{"compound": "MgZn3Te4", "space_group": "I-42m", "system": "carriers: holes", "method": "PBEsol, with HSE06's band energies", "hole mobility μh along the most favorable axis, calculated with full matrix elements [cm2/V·s]": 100, "basal-plane hole mobility (tetragonal, trigonal or hexagonal crystal) [cm2/V·s]": 100, "hole mobility μh along the tetragonal, trigonal or hexagonal c axis [cm2/V·s]": 100, "hole mobility weighted by the density-of-states effective mass to the power 3/2 [cm2/V·s]": 79, "momentum scattering time of holes [fs]": 33, "abs(S) at nh = 10¹⁸ cm⁻³ (same model) [μV/K]": 440}
{"compound": "Mg2Al2Se4S", "space_group": "No. 156", "system": "carriers: holes", "method": "PBEsol, with HSE06's band energies", "hole mobility μh along the most favorable axis, calculated with full matrix elements [cm2/V·s]": 36, "in-plane hole mobility (basal plane) [cm2/V·s]": 36, "hole mobility μh along the tetragonal, trigonal or hexagonal c axis [cm2/V·s]": 0.0, "hole mobility weighted by the density-of-states effective mass to the power 3/2 [cm2/V·s]": 31, "momentum scattering time of holes [fs]": 12, "abs(S) at nh = 10¹⁸ cm⁻³ (same model) [μV/K]": 430}